Calculated properties

* amorphous InGaZnO4 (cooled at 270 K/ps), O atom (of a hydroxyl; neighbours In at 2.12 Å (which has 5 O), Zn at 2.17 Å (5 O), In at 2.37 Å (6 O); H at 0.973 Å; 0.97 Å from the defect) at interstitial H (charge +1; as a hydroxyl; nearest metals Ga at 2.6 Å, Zn at 2.7 Å, In at 2.7 Å, In at 3.0 Å and In at 3.0 Å): HSE06 on r2SCAN geometries (remark: such values missed their lab check; a learned potential made the glass; includes a lasting rearrangement of the glass) ¹⁷O quadrupolar coupling constant C_Q -5.54 MHz, EFG asymmetry parameter η 0.57